Computed values

crystal  space group  functional  remark  highest optical phonon frequency at Γ [1/cm]
CuZr₂Sc₂  I4/mmm, tetragonal  MACE-MPA-0 (machine-learned potential)  without LO-TO splitting  161